DFT results

When the elementary step SiBr3CH3* → SiBr3* + CH3* over the Si termination of hexagonal MoSi2(10-11) is calculated with harmonic transition-state theory on optB88-vdW//rev-vdW-DF2 (remark: the same calculation in rev-vdW-DF2 missed its lab check on barriers; the surface itself rearranges), the log10(k_rev/s⁻¹) at 300 °C, per site at unit coverages is -5.7.
We ran r2SCAN+rVV10 on HfCp(NMe2)3 adsorbed on diamond(100)-(2×1), with one H on each dimer atom (non-dissociative adsorption, θ = 0.99 nm⁻²) and found that its surface preparation energy (distortion to the adsorption geometry) is 0.00 eV, its deformation energy of the adsorbate is 0.08 eV, its interaction term of the adsorption energy, with adsorbate and surface in their deformed geometries is -0.79 eV and its non-local dispersion part of the adsorption energy is -0.70 eV.
We ran r2SCAN+rVV10 on a missing O atom at the (010) 180° domain wall of ferroelectric orthorhombic Hf0.5Zr0.5O2 (space group Pca2₁) (tetragonal distortion pattern retained, polar layers in registry, alternating cation planes along [001], q = +2, defect at fractional coordinates (0.25, 0.75, 0.25) of the nonpolar parent, 3-coordinate O site, 53 Å² of wall per defect) (remark: not checked against measurements; the wall slides freely from some places; the wall is held partway through a step, so it depends on the defects' spacing; uncorrected for its images' field, which can attract the wall) and found that its domain-wall binding energy of the defect (positive = bound) is 0.584 eV.
We ran harmonic transition-state theory on r2SCAN+rVV10//rev-vdW-DF2 on cyclo[C(CC)CCH(O)CCHCH]* → cyclo[CCCH(O)CCHCH]* + C2* on the Mo(111) surface (remark: the same calculation in rev-vdW-DF2 missed its lab check on barriers; the saddle has no imaginary mode on a rigid slab; the barrier may be too low, as DFT didn't follow the whole path) and found that its log₁₀ of the forward rate constant k_f (s⁻¹) at 200 °C is 3.1, its log₁₀ of the forward rate constant k_f (s⁻¹) at 300 °C is 4.8, its log₁₀ of the forward rate constant k_f (s⁻¹) at 400 °C is 6.0 and its log10(k_rev/s⁻¹) at 300 °C, per site at unit coverages is 4.2.